First-principles data

1. substitutional C at the Si site near the interface between SiO2 and the polar faces of 4H-SiC, 1.4 Å inside 4H-SiC from interface 2, SiO2/4H-SiC on the (000-1) C face: DFT (r2SCAN) (remark: one site in one model; includes a wider rearrangement of the stack; the same calculation in HSE06 missed its lab check) E(+2/0) − EV in terms of the 4H-SiC valence band edge 0.19 eV
2. oxygen vacancy with H added, close to the interface between Al2O3 and 4H-SiC(0001), 0.8 Å into a-Al2O3 from interface 1 (a-Al2O3 on Si-face (0001) 4H-SiC): TASK (remark: one site in one model; includes a wider rearrangement of the stack; the same calculation in HSE06 missed its lab check) E(+1/-1) − EV in terms of the 4H-SiC valence band edge 2.91 eV